Simulation summary

At the LAK on r²SCAN geometries level, a Zn atom (bonded to 5 O; 2.93 Å from the defect) at an O vacancy holding one H (charge -1; as H on metal; the missing O was bonded to 2 In and 1 Zn; nearest metals In at 2.0 Å, In at 2.1 Å, Zn at 2.4 Å, Ga at 2.8 Å and Ga at 2.9 Å) in amorphous InGaZnO4 (remark: such values missed their lab check; a learned potential made the glass; metals trap two of the electrons, and in HSE06 such forms are almost never as stable as charge +1) shows a ⁶⁷Zn C_Q of 24.9 MHz.